Formula & Space group & System & Method & DOS near E$_{F}$ (about ±0.2 eV) [states/eV per atom] \\
\hline
TaSe2 & P63/mmc & sheet, 1 layer & DFT-LDA & 0.788 \\